Simulation summary

Crystal  Symmetry  System  Theory  Result
BaPt₂SnSb  P2₁/m  Sn-119 Mossbauer data  r²SCAN  δ_IS (Sn, rel. to CaSnO₃ or SnO₂) 1.81 mm/s; quadrupole splitting ΔE_Q of Sn 0.89 mm/s; V_zz at the Sn nucleus -10.7 ×10²¹ V/m²; (V_xx − V_yy)/V_zz at the Sn site 0.21
HfMn₄In  F4̄3m  -  r²SCAN  DOS(E_F) 0.76 per eV per atom
AgSbS₂ (silver antimony sulfide)  Fdd2  -  r²SCAN  DOS-weighted average of E − E_VBM over occupied S 3p states -3.61 eV
Sr2MnO3Cl  P4/nmm  -  r2SCAN+U  volume-specific absorption cross-section σ_abs/V of a small sphere in H₂O (400–700 nm) 3.9 μm²/μm³; volume-specific absorption cross-section σ_abs/V of a small sphere in H₂O (700–1350 nm) 5.2 μm²/μm³
Cs₃FeO₃  P2₁/c  -  r2SCAN+U  mean atomic volume 23.9 Å3/atom
Ta₄NiB  P4/mcc  -  r²SCAN  interband ε_2 at 0.5 eV 87; interband ε_2 at 0.75 eV 62; interband ε_2 at 1 eV 57; interband ε_2 at 1.25 eV 44; interband ε_2 at 1.5 eV 33; interband ε_2 at 2 eV 22
MnCu4Au  Cmmm  -  r²SCAN  3d-projected local density of states at the Fermi level per eV per manganese atom 0.41; 3d-projected local density of states at the Fermi level per eV per copper atom 0.10; 5d-projected local density of states at the Fermi level per eV per gold atom 0.071
Ba₃Pd₃Al  Cmcm  -  r²SCAN  reflectance at a wavelength of 450 nm 40 %; reflectance at a wavelength of 550 nm 46 %; reflectance at a wavelength of 633 nm 49 %; reflectance at a wavelength of 650 nm 50 %